Simulation summary

Compound & Space group & Case & Theory & Remark & Enthalpy of formation [eV/atom] & lab value \\
\hline
HgSTe4 & Pmmn & - & MACE-MPA-0 (machine-learned potential) & - & 0.1 & - \\
Hf2MoN6Zr3 & Cm & - & PET-OMat-S (machine-learned potential) & - & -1.5 & - \\
ordered Ge0.25Si0.75O2 & P321 & P321 chemical order, 50% hetero-pairs & SevenNet-0+D3(BJ) (machine-learned potential) & - & -2.5 & - \\
LT-GePtTi & - & - & DFT (PBE) & - & -0.9 & - \\
Si2TaTi & Cmmm & - & PW91 & doubtful: it includes the strain energy of another functional's geometry & -0.3 & - \\
ZrHfTi2O8 & P-1 & - & r2SCAN+rVV10 & doubtful: it includes the strain energy of another functional's geometry & -3.6 & - \\
FeSi & P63/mmc & - & MACE-MPA-0 (machine-learned potential) & - & 0.2 & FeSi (P213): formation enthalpy -78 kJ/mol \\
AlGaIn2O6 & Cm & - & DFT (PBEsol) & doubtful: it includes the strain energy of another functional's geometry & -1.9 & - \\
PbPt2S2Te & P-4m2 & - & PET-OMAD-S (machine-learned potential) & - & -0.3 & - \\
MgZnO2 & R3m & - & r2SCAN+D3(BJ) & doubtful: it includes the strain energy of another functional's geometry & -2.2 & - \\
BaMn4O7Sc & C2 & - & PBE+U & - & -2.5 & - \\
GaIn2P3 & P3m1 & - & PET-OMAD-S (machine-learned potential) & - & -0.2 & - \\
Cu3GeO4 & Cm & - & rev-vdW-DF2 & - & -0.7 & - \\
ordered Ta0.2Nb0.8C & R-3m & - & PET-OMat-S (machine-learned potential) & - & -0.5 & - \\
HfRu4Si4Zr & P4/mmm & - & r2SCAN meta-GGA & - & -0.8 & - \\
MoPtSi4Ti2 & Pm & - & SCAN & doubtful: it includes the strain energy of another functional's geometry & -0.5 & - \\
Mn4O9SbTl & C2/m & - & PBE+U & - & -1.7 & - \\
BaCu2O2 & I41/amd & - & DFT-LDA & doubtful: it includes the strain energy of another functional's geometry & -1.5 & - \\
F12GaNbRb4 & P-3m1 & - & PET-MAD-S 1.6 (machine-learned potential) & - & -3.2 & - \\
In2NTe & Imma & - & MACE-MPA-0 (machine-learned potential) & - & 0.2 & - \\
C2MoV & P4/mmm & - & DFT (PBEsol) & - & -0.3 & - \\
Al18Er2GdY3 & R3m & - & PBE+U & - & -0.4 & - \\
NbPtSi2 & P4/mmm & - & PET-OMat-S (machine-learned potential) & - & -0.5 & - \\
SnSiS2Se2 & P2/m & - & PBE+D3(BJ) & - & -0.4 & - \\